Calculated properties

formula; symmetry; case; method; remark; result
diamond (C); -; Sn-vacancy pair (Sn_C–V_C), charge +1, spin 1/2, about C2h symmetry, nucleus: C with 4 C at 1.52 to 1.55 Å, 2.41 Å from the atom with the most spin, mean of 4 alike; HSE; -; "¹³C hyperfine A-tensor eigenvalue closest to zero 6.68 MHz; ¹³C hyperfine tensor eigenvalue with the second-largest absolute value 6.74 MHz; principal ¹³C hyperfine coupling constant of largest magnitude 14.1 MHz; part of the ¹³C hyperfine constant a_iso due to core-electron spin polarization -2.37 MHz"
reaction MoCp2Cl2* → Mo(cyclo[CCHCHCHCH])CpCl2* + H* on Mo(110) precovered with 1.7 (Cp) per nm²; -; slab area 1.75 × 10⁻¹⁴ cm² per cell; rev-vdW-DF2; "this method missed its lab check on clean surfaces' barriers; the barrier may be too low, as DFT didn't follow the whole path; any barrier to entering the layer is left out"; transition-state energy relative to the gas-phase reactant -2.27 eV
platinum adatom on tungsten (100); -; -; r2SCAN+rVV10; the slab's magnetism may be an artefact; "distance to the closest W atom at the energetically most favorable site 2.57 Å; elevation above the unadsorbed surface's outermost atom at the energetically lowest site 1.40 Å; net Bader charge at the lowest-energy adsorption site -1.01 e; magnitude of the Hirshfeld atomic spin population N↑ − N↓ of the adatom at the minimum-energy site 0.01 Bohr magnetons"
hexagonal Ru; P6_3/mmc, no. 194; K diffusion by exchange with a vacancy, occupying the Ru lattice site, associated with a missing Ru atom; PBEsol on r2SCAN geometries; the same calculation in r2SCAN missed its lab check on differences between solutes; "diffusion activation energy at the equilibrium vacancy concentration 4.22 eV; Q at fixed vacancy concentration 1.18 eV"
cubic Sc2O3; -; vanadium substituting for Sc, 24d Wyckoff site with 6 oxygen neighbors, average site–O distance 2.12 Å; DD-RSH-CAM; this method missed its lab check on levels; FWHM at 300 K of the luminescence from electron capture by a centre of charge +1 0.84 eV
a bilayer of HfSSe (Se-Hf-S from the bottom) on GaSe in AbbA BcA stacking; -; sites lettered from the bottom, anions in capitals, strained to a common lattice; rev-vdW-DF2; not checked against measurements; "electrostatic potential offset between vacuum plateaus (top minus bottom) -25.7 mV; interlayer C-mode frequency (rigid-layer approximation) 14.1 cm^-1; rigid-layer breathing mode frequency 27.6 cm^-1"
polar orthorhombic (Pca21) HfO2 with N on 3.12% of the anion sites and compensating vacancies on 1.56% of the O sites; -; (111) film at 0% biaxial strain, Hf32O61N2 cell, uniform polarization reversal through the tetragonal structure; GGA-PBEsol; not checked against measurements; "energy barrier to polarisation reversal, ΔEb 67.2 meV per formula unit; end-point energy difference of the switching path (final minus initial) at fixed dopant arrangement 13.5 meV per formula unit; c-axis spontaneous polarization, half the polarization change on switching 50.5 μC/cm²"
diamond cubic Si; Fd-3m; Au on Si's site next to interstitial Na, charge -1, spin 1/2, about C1 symmetry, nucleus: Au with 4 Si at 2.33 to 2.50 Å and 1 Na at 2.57 Å, part of the defect, 2.5 Å from the atom with the most spin; HSE; "transition-metal guests' couplings missed their lab check; the orbital term is left out, and may be large"; "A_iso(¹⁹⁷Au) -20.0 MHz; ¹⁹⁷Au anisotropic hyperfine coupling b (A∥ = a + 2b) 17.0 MHz"
α-quartz SiO2(0001) with 9.7 geminal silanols per nm²; -; etch step (*O)2SiF2 + HCl(g) + NH3(g) → (*O)SiClF2 + *OH + NH3(g) (HCl breaking the Si-O back bond, with NH3 as the proton's relay), 1.44 nm² cell; RPBE//r2SCAN+rVV10; not checked against measurements; "energy of reaction for infinitely separated reactants and products 1.16 eV; rxn energy (sep. reactants → sep. products, best site found) 0.72 eV; reaction energy ΔEr (free reactants to adsorbed products, desorption excluded) 1.13 eV"
amorphous InGaZnO4 (cooled at 3 K/ps); -; "O atom (bonded to 1 In, 1 Ga and 1 Zn; 3.02 Å from the defect) at an O vacancy holding one H (charge -1; as H on metal; the missing O was bonded to 1 In, 1 Ga and 1 Zn; nearest metals Zn at 1.7 Å, In at 2.0 Å, Ga at 2.6 Å, Ga at 3.4 Å and Ga at 3.6 Å)"; r²SCAN; "not checked against measurements; a learned potential made the glass; metals trap two of the electrons, and in HSE06 such forms are almost never as stable as charge +1; without the cell's charged background, about 0.2 eV higher per unit of positive charge; with the core hole its sign may differ"; "ΔEB(O 1s, initial state) with respect to the pristine-film O average -0.35 eV; initial-state O 1s core-level binding energy shift relative to the same atom in the defect-free structure 0.04 eV"
TiN(001)/amorphous Al2O3/TiN(001); -; "O on N's site (4.2 Å into the electrode from the electrode's outer plane; nearest its centre are O at 0.0 Å, Ti at 2.2 Å and Ti at 2.2 Å) in a stack"; PBEsol on r2SCAN geometries; "atoms' shifts narrowly missed their lab check; one small model of the interface; the stack has a lower, rebuilt form"; "defect-induced Ti 2p XPS binding energy shift in the initial-state approximation, averaged over 6 atoms located 2.2 Å from the center of the defect 0.02 eV; defect-induced N 1s XPS binding energy shift in the initial-state approximation, averaged over 10 atoms located 3.0 Å from the center of the defect 0.05 eV"
sinoite (Si2N2O); -; F-O pair (F_O–O_N), charge +1, spin 1/2, about C1 symmetry, nucleus: N with 3 Si at 1.71 to 1.75 Å, 1.71 Å from the atom with the most spin; HSE; this charge is never the stable one; "¹⁴N principal hyperfine coupling constant (smallest in magnitude) 18.0 MHz; nitrogen-14 hyperfine interaction tensor eigenvalue with the middle absolute value 18.2 MHz; principal ¹⁴N hyperfine coupling constant of largest magnitude 26.5 MHz; part of the ¹⁴N hyperfine constant a_iso due to core-electron spin polarization -2.26 MHz"
H3PO4-assisted hydrolysis of the Si–N bond of SiH-NH at a corner of the Si4(NH)6 cage (silicon nitride cluster model, other corners H-terminated) in aqueous solution; -; plus 3 explicit H2O, etchant conc. 1 M, proceeding associatively; ωB97M-V/C-PCM//B3LYP-D4; "this method missed its lab check; the change with temperature is unreliable; rough, as its top isn't a saddle; ωB97M-V's Si-N barriers are far below those from measured etch rates"; "log10 of the per-bond transition state theory rate in s⁻¹ at 80 °C in 1 M etchant 8.5; log10 of the per-bond transition state theory rate in s⁻¹ at 160 °C in 1 M etchant 7.5"
non-crystalline In–Ga–Zn oxide with [In]:[Ga]:[Zn] = 1:2:1; -; "Zn atom (bonded to 4 O; 3.27 Å from the defect) at an O vacancy (charge 0; the missing O was bonded to 1 In and 2 Ga; nearest metals Ga at 1.5 Å, Ga at 1.6 Å, In at 2.3 Å, Zn at 2.9 Å and Zn at 2.9 Å)"; HSE06 on r2SCAN geometries; "such values missed their lab check; a learned potential made the glass"; ⁶⁷Zn C_Q 24.6 MHz
clean (110) surface of GaAs; -; "surface Ga atom (bonded to 2 As, and to F of the adsorbate; 0.3 Å below the adsorbate-free surface's top heavy atom) beside reacted NF3 (split into FN (on As and Ga) and 2 × F (on Ga)), adsorbed at an areal density of 0.74/nm²"; PBEsol ΔSCF on r2SCAN+rVV10 geometries; "its lab check passed, but had no case like this; other products may be lower"; Ga 2p3/2 chemical shift referenced to the substrate's own Ga 2p3/2 line 0.32 eV
a-HfO2 (6.7 F/nm²); -; C atom (bonded to H and 3 F) of intact adsorbed CHF3, adsorbed at an areal density of 0.84/nm²; r2SCAN ΔSCF on r2SCAN+rVV10 geometries; "not checked against measurements; one small patch, and a learned potential made the glass; the surface is metastable, as it has a lower form"; initial-state contribution to the C 1s core-level shift relative to C bonded to H and 3 F in gaseous CHF3 1.03 eV
bulk InAs (F-43m) in which 3.12% of the indium sites are occupied by zirconium (impurity density 5.6×10²⁰ cm⁻³); -; periodic array of neutral dopants, at the undoped r2SCAN+rVV10 lattice, site symmetry 222, no spin-orbit coupling; TASK on r2SCAN geometries; "not checked against measurements; another form is close in energy, and other methods may prefer it; dopant states pin the Fermi level, so the carrier count is an estimate"; "proportion of the CBM wavefunction residing on Zr 0.4 %; conduction-band-edge spin splitting ΔEc (minority − majority) 0.018 eV"
monoclinic ScAl7N8; Cm, no. 8; Sr substituting for Sc (Sr_Sc), alloy with an ordered atomic arrangement; HSE; this charge state isn't settled; "shortest Sr–N separation, defect charge -1 2.27 Å; displacement of Sr from the lattice site in charge state -1 0.08 Å"
gaseous MgEt(OH); -; name: ethyl(hydroxo)magnesium; binary-encounter-Bethe (BEB) theory on G0W0 levels//ωB97X-D3(BJ); not checked against measurements; "electron-impact TICS at 10 eV 0.165 Å²; electron-impact TICS at 12 eV 0.734 Å²; electron-impact TICS at 15 eV 2.19 Å²; electron-impact TICS at 20 eV 4.84 Å²; electron-impact TICS at 30 eV 8.36 Å²; electron-impact TICS at 50 eV 11.0 Å²"
gas-phase silylation reaction MoO2I2 + Si2Cl6 → MoO2(SiCl3)I + SiCl3I; -; -; transition-state theory with Eckart tunneling on ωB97M-V//ωB97X-D3(BJ); "not checked against measurements; a lower saddle may exist"; "log10 rate constant (cm3 molecule-1 s-1, 100 °C, high-P limit) -49.7; log10 rate constant (cm3 molecule-1 s-1, 200 °C, high-P limit) -42.6; log10 rate constant (cm3 molecule-1 s-1, 300 °C, high-P limit) -38.0; log10 rate constant (cm3 molecule-1 s-1, 400 °C, high-P limit) -34.7"
gas-phase reaction MoO2(acac)2 + Si(NH2)3 → MoO(acac)2 + Si(O)(NH2)3; -; "second reactant: a molecular model of a K centre, which is a threefold Si with an unpaired electron; surface modeled: silicon nitride; acac: acetylacetonate"; r2SCAN-D4//ωB97X-D3(BJ); "not checked against measurements; the pair has a much lower bound form, so the molecule may stay on the site instead"; enthalpy of reaction at 298 K 81.3 kJ mol⁻¹
amorphous Ga-Zn oxide (Ga:Zn = 1:1); -; "Zn atom (with a share of the trapped electrons; neighbours O at 1.92, 2.04 and 2.37 Å; nearest metal Ga at 2.51 Å; 3.38 Å from the defect) at interstitial H (charge -1; as a hydroxyl; nearest metals Zn at 2.5 Å, Ga at 2.5 Å, Zn at 2.5 Å, Ga at 2.6 Å and Ga at 3.0 Å)"; LAK on r2SCAN geometries; "such values missed their lab check; a learned potential made the glass; metals trap two of the electrons; includes a lasting rearrangement of the glass"; "⁶⁷Zn C_Q 31.1 MHz; electric-field-gradient (EFG) asymmetry η 0.80"
reaction ZrCl4* + SiCl3* → ZrCl3* + SiCl4* on Si-terminated ZrSi2(021) (axes c < a < b); -; -; r2SCAN+rVV10//rev-vdW-DF2; this method puts whole depositions too far uphill; reaction energy relative to isolated adsorbed species, without coadsorbate interactions 0.97 eV
a bilayer of HfSSe (S-Hf-Se from the bottom) in AbC BcA stacking; -; sites lettered from the bottom, anions in capitals; rev-vdW-DF2; not checked against measurements; "electrostatic potential offset between vacuum plateaus (top minus bottom) -64.1 mV; interlayer C-mode frequency (rigid-layer approximation) 9.4 cm^-1; rigid-layer breathing mode frequency 28.1 cm^-1"
glassy SiO_x at x = 1.75 (Si40O70 structural model); -; reaction Si-Si + NH3 → Si-NH2 + H-Si of one molecule with one Si-Si bond, one bond of length 2.3 Å picked for a low product, attacked Si linked to 3 O and 1 Si, leaving Si linked to 3 O and 1 Si making 110°, 110° and 111° with the bond; transition-state theory on r2SCAN+rVV10; "not checked against measurements; the glass is a bond-switching model; other bonds change too; no tunnelling or back reaction"; log₁₀ A (pre-exponential factor A in s⁻¹, with zero-point correction, 900 °C) 13.6
non-crystalline In-Ga oxide of metal composition In:Ga = 1:2; -; "O atom (neighbours Ga at 1.95 Å (which has 5 O), Ga at 1.99 Å (6 O), In at 2.13 Å (6 O), Ga at 2.34 Å (5 O); 2.4 Å from the defect) at interstitial H (charge -1; as H on metal; nearest metals Ga at 1.7 Å, Ga at 1.9 Å, In at 3.3 Å, Ga at 3.4 Å and Ga at 3.4 Å)"; r2SCAN ΔSCF; "not checked against measurements; a learned potential made the glass; usually not the lowest form at this charge; without the cell's charged background, about 0.2 eV higher per unit of positive charge"; O 1s XPS binding energy shift vs. the mean over O atoms in the defect-free film -0.89 eV
zinc-blende gallium phosphide; F-43m, cubic; Tc-for-Ga substitution, charge -1, spin 1/2, about C3v symmetry, nucleus: Ga with 4 P at 2.37 Å, 3.81 Å from the atom with the most spin, mean of 6 alike; HSE; -; "net spin within the atom's Voronoi cell 0.004 electrons; site-projected net spin of s character (PAW sphere) 0.002 electrons; p-projected spin magnetization within the atom's PAW sphere 0.002 electrons"
BN; F-43m; Mg on B's site next to Si on B's site, charge +1, spin 1/2, about Cs symmetry, nucleus: Si with 4 N at 1.65 to 1.69 Å, part of the defect, 4.29 Å from the atom with the most spin; HSE; the isotropic part lacks core polarization; "smallest-magnitude principal value of the ²⁹Si hyperfine tensor 0.44 MHz; intermediate-magnitude principal value of the ²⁹Si hyperfine tensor 1.71 MHz; ²⁹Si A-tensor eigenvalue of greatest magnitude 1.73 MHz"
beta-Ga2O3; -; vanadium substituting for Ga, 6-fold O-coordinated Ga site, mean distance 2.00 Å, total magnetic moment 0 μB for q = +2 and 1 μB for q = +1, metastable configuration for q = +2; DD-r2SCAN + one-dimensional multiphonon theory with HSE06 coupling; "the host also self-traps holes; other routes probably dominate; the repulsion is overstated; such values missed their lab check badly, and real capture can be far faster"; direct non-radiative multiphonon capture cross-section for holes at 300 K, defect initially in charge state +1 9.4e-22 cm²
non-crystalline GeSe2; -; reaction Se-Se + H2S → Se-SH + H-Se of one molecule with one Se-Se bond, at one 2.34 Å bond picked for a low transition state and for a low product, with the attacked Se bonded to 1 Se and 1 Ge, and the leaving Se to 1 Se and 1 Ge at an angle of 101° to the bond, at the transition state; r2SCAN+rVV10; "a learned potential made the glass; other bonds change too; a higher saddle may lie on the way"; "Bader charge on Se at the site of attack -0.05 e; q_Bader(leaving Se) -0.60 e; Bader charge on the S atom of the molecule -0.07 e; q_Bader(transferred H) 0.02 e"
4H-SiC; -; Ru interstitial (Ru_i), net magnetization 1 μB (q = +1), 0 μB (q = 0), metastable geometry for q = +1; HSE; "one charge is never the lowest (negative U); such energies were too low in their lab check"; "vertical emission energy for radiative electron capture at charge state +1 1.16 eV; optical ionization energy (vertical) for electron detrapping from charge 0 2.06 eV; vertical emission energy for radiative hole capture at charge state 0 1.08 eV; vertical valence-band-to-defect transition energy, initial charge +1 1.98 eV"
Al2O3 on As-terminated In0.5Ga0.5As(001); -; "As atom (bonded to 1 Ga at 2.48 Å, 1 As at 2.48 Å and 1 In at 2.63 Å; 1.4 Å from the defect's centre; 1.0 Å into the In0.5Ga0.5As from the interface) at an As dangling bond (backed by one As, one Ga and one In) with added F (charge -2; at the interface) in a stack"; PBEsol ΔSCF on HSE06 geometries; "atoms' shifts narrowly missed their lab check; one small model of the interface; the alloy is an ordered stand-in; the passivant doesn't stay bonded at the defect; the defect has rebonded away from its first site"; "defect-induced shift in the As 3d binding energy of the same atom -1.23 eV; As 3d binding-energy shift excluding final-state screening, vs. the same atom with no defect -1.01 eV; core-hole screening contribution to the As 3d shift with respect to the same atom in the absence of the defect -0.22 eV"